DFT results

When PtPd5As (space group P4/mmm) (-0.75% (001) biaxial strain) is calculated with MACE-MPA-0 (machine-learned potential), the volume is 15.9 Å³ per atom. When Ba2LaSbO6 (space group Fm-3m) is calculated with hybrid DFT (HSE06), the computed smallest direct gap is 5.901 eV. When SnGeSe2 (space group C2/m) ([0001] axis strained uniaxially by +1%) is calculated with DFT (r2SCAN), the volume is 24.7 Å³ per atom. We ran SevenNet-0 (machine-learned potential) on Na2SiSe3 (space group Cmc21) and found that its volume is 28.8 Å³ per atom. When Zr5Cd2C3 (space group R-3m) is calculated with DFT (PBEsol), the density of states within about 0.2 eV of the Fermi level is 0.490 states/eV per atom. We ran DFT (PBEsol) on PbMn2SeTe2 (space group P3m1) (remark: not the ground state) and found that its volume is 31.6 Å³ per atom. We ran hybrid DFT (HSE06) on In4Al3P4As3 (space group R3m) (constrained to the In4Al3P4Sb3 lattice) and found that its computed smallest direct gap is 0.918 eV. We ran DFT (PBEsol) on AgNCO (space group R3m) and found that its lowest optical phonon at the zone centre (negative if imaginary) is 51.05 cm⁻¹, its mean electronic relative permittivity is 3.475, its long-wavelength refractive index (mean over directions) is 1.864 and its birefringence (extraordinary less ordinary index) is 0.369. We ran DFT (r2SCAN) on PtAuO2 (space group P2/m) and found that its volume is 14.1 Å³ per atom. We ran r²SCAN+D3(BJ) on C10H16N2O2 (space group P-1) (1.5 GPa) (remark: without LO-TO splitting) and found that its top optical phonon is 3459 cm⁻¹. We ran DFT (r2SCAN) on Lu2RhCuGe4 (space group Amm2) ([010] axis strained uniaxially by -2%) and found that its longest distance from Lu to its first shell of neighbours is 3.460 Å and its mean transverse strain is 0.613 %. When Cu2HgSiS2TeSe (space group P1) is calculated with hybrid DFT (HSE06), the computed band gap is 1.18 eV.